Crystal & Space group & Case & Method & Result \\
\hline
hexagonal In3Cu2Ti3 & P-62m & - & GGA-PBEsol & net magnetic moment μ 0.0 μB per atom \\
InAl3SbAs3 & P3m1 & +2% biaxial strain in the (0001) plane, other dimensions held & r²SCAN & hole conductivity effective mass (directional harmonic mean) 0.230 mₑ; strain energy 9.715 meV/atom; mean in-plane normal stress in the tension-positive convention 2.905 GPa \\